Within DFT-HSE06, I on Se's site in BiIrSe (P213) (remark: further charges may be stable) is found to have a (1+/0) level relative to the valence band maximum of 1.18 eV and a (1+/0) level's depth below the conduction band minimum of 0.00 eV.
Beryllium substituting for boron (Be(B)) in KBOF₂ (P2₁/c) (site 4e at 0.08 0.15 0.18) was studied in DFT-HSE06, where its (0/1-) level relative to the valence band maximum equals 2.15 eV and its (0/1-) level's depth below the conduction band minimum equals 5.96 eV.
Within DFT-HSE06, S vacancy in BiIn2GaS6 (P21/m) (site 2e at 0.01 0.25 0.78) (remark: further charges may be stable) is found to have a (2+/0) level relative to the valence band maximum of 1.50 eV, a (2+/0) level's depth below the conduction band minimum of 1.22 eV, a (0/2-) level relative to the valence band maximum of 2.08 eV and a (0/2-) level's depth below the conduction band minimum of 0.63 eV.
A hydrogen interstitial (Hᵢ) in SrGa₂O₄ (P2₁) was studied in DFT-HSE06, where its (1+/1-) level relative to the valence band maximum equals 4.13 eV and its (1+/1-) level's depth below the conduction band minimum equals 0.68 eV.